Task: estimate the PBEsol + Landauer transport result for (101)-twinned MnP-type NiSi with Si replaced by Ti at the twin boundary (solute concentration per unit boundary area: 0.99 nm⁻²) (remark: the same calculation in r2SCAN missed its lab check on pure metals' clean boundaries; a lower structure may exist; may not be converged).
Answer: change in specific resistance relative to the clean grain boundary 0.42 fΩ m², areal resistance 2.02 fΩ m², mean electron reflectance 56.1 % and conductance per area from the Landauer formula 0.2773 ×10¹⁵ S/m²

Q: What does PBEsol + Landauer transport give for Si solute at the bcc W Σ7 (321)[-111] STGB (sitting substitutionally on W positions, solute excess counted as 5.32 solute atoms per nm²) (remark: the same calculation in r2SCAN missed its lab check on pure metals' clean boundaries; the solute changed the boundary's structure; may not be converged)?
A: The change in specific resistance relative to the clean grain boundary is 0.42 fΩ m², the areal resistance is 1.53 fΩ m², the mean electron reflectance is 58.3 % and the conductance per area from the Landauer formula is 0.3814 ×10¹⁵ S/m².

Task: estimate the LAK + Landauer transport result for O at the Σ9 (114)[1-10] symmetric tilt grain boundary in fcc Ir (sitting substitutionally on Ir positions, solute excess counted as 0.8 solute atoms per nm²) (remark: the same calculation in r2SCAN missed its lab check on pure metals' clean boundaries; a lower structure may exist; may not be converged).
Answer: change in specific resistance relative to the clean grain boundary 0.032 fΩ m², areal resistance 0.601 fΩ m², mean electron reflectance 54.8 % and conductance per area from the Landauer formula 0.9106 ×10¹⁵ S/m²

Task: estimate the r²SCAN + Landauer transport result for Sc at the (310)[001] Σ5 STGB of bcc Mo (sitting substitutionally on Mo positions, solute excess counted as 1.27 solute atoms per nm²) (remark: this method missed its lab check on pure metals' clean boundaries; may not be converged).
Answer: change in specific resistance relative to the clean grain boundary 0.135 fΩ m², areal resistance 0.803 fΩ m², mean electron reflectance 49.6 % and conductance per area from the Landauer formula 0.6181 ×10¹⁵ S/m²